HSE06 + one-dimensional multiphonon theory gives Rh substituting for Ga (RhGa) in GaN (spin magnetic moments of 1 and 2 μB in charge states +1 and 0, respectively) (remark: from an extrapolated curve; other routes probably dominate; such values missed their lab check badly, and real capture can be far faster) a direct multiphonon-emission cross section for conduction-band electron capture at 300 K, q = +1 of 3.2e-19 cm², a direct multiphonon-emission cross section for conduction-band electron capture at 150 K, q = +1 of 1.6e-19 cm², a direct multiphonon-emission cross section for conduction-band electron capture at 450 K, q = +1 of 9.9e-19 cm², a nonradiative electron capture coefficient at 300 K, direct multiphonon emission, for a center initially in charge state +1 of 8.3e-12 cm³/s and a thermal activation energy of σ<sub>n</sub> near 300 K, electron capture at q = +1 of 0.06 eV.

HSE06 + one-dimensional multiphonon theory gives a vacancy of C next to a vacancy of C in 4H-SiC in P63mc (on the hexagonal site of C and the quasi-cubic site of C, net spin 0 μB at charge +2 and 1 μB at charge +1) (remark: from an extrapolated curve; other routes probably dominate; such values missed their lab check badly, and real capture can be far faster) a direct multiphonon-emission cross section for conduction-band electron capture at 300 K, q = +2 of 1.1e-20 cm², a direct multiphonon-emission cross section for conduction-band electron capture at 150 K, q = +2 of 4.9e-21 cm², a direct multiphonon-emission cross section for conduction-band electron capture at 450 K, q = +2 of 4e-20 cm², a nonradiative electron capture coefficient at 300 K, direct multiphonon emission, for a center initially in charge state +2 of 2.1e-13 cm³/s and a thermal activation energy of σ<sub>n</sub> near 300 K, electron capture at q = +2 of 0.06 eV.

DD-r2SCAN + one-dimensional multiphonon theory with HSE06 coupling gives a C interstitial (C<sub>i</sub>) in monoclinic HfO<sub>2</sub> (total spin moment of 1 μB in the -3 charge state and 0 μB in the -4 charge state, with a metastable structure in the -3 charge state) (remark: one charge is never the lowest (negative U); the same atoms are lower as another defect; an unsure charge correction; other routes probably dominate; the repulsion is overstated; depends on where the coupling is taken; such values missed their lab check badly, and real capture can be far faster) a direct multiphonon-emission cross section for conduction-band electron capture at 300 K, q = -3 of 5.1e-23 cm².

DD-r2SCAN + one-dimensional multiphonon theory with HSE06 coupling predicts that Ge on N's site in beta-Si3N4 in P63/m (on the N site with 3 Si neighbours at a mean 1.73 Å, net spin 0 μB at charge +1 and 1 μB at charge 0) (remark: one charge is never the lowest (negative U); other routes probably dominate; depends on where the coupling is taken; such values missed their lab check badly, and real capture can be far faster) has a direct multiphonon-emission cross section for conduction-band electron capture at 300 K, q = +1 of 9.1e-18 cm².

HISS + one-dimensional multiphonon theory with HSE06 coupling predicts that Ga on Si's site next to a vacancy of Si in diamond cubic Si in Fd-3m (net spin 1 μB at charge 0 and 2 μB at charge -1) (remark: the spin is unsure; such values missed their lab check badly, and real capture can be far faster) has a direct multiphonon-emission cross section for conduction-band electron capture at 300 K, q = 0 of 5.3e-17 cm².

r2SCAN + one-dimensional multiphonon theory with HSE06 coupling predicts that a H interstitial paired with interstitial O (H<sub>i</sub>–O<sub>i</sub>) in ZnGaInO<sub>4</sub> in P2/m (no cation disorder, net spin moment per supercell 1 μB in charge state 0 and 0 μB in charge state -1) (remark: one charge is never the lowest (negative U); such values missed their lab check badly, and real capture can be far faster) has a direct multiphonon-emission cross section for conduction-band electron capture at 300 K, q = 0 of 3.8e-15 cm².